Simulation summary

1. Cu2Sn4VZr (No. 99): PET-OMat-S (machine-learned potential) average volume per atom 19.3 Å³ per atom
2. Ga5IrZr (No. 123): GGA-PBEsol average volume per atom 16.8 Å³ per atom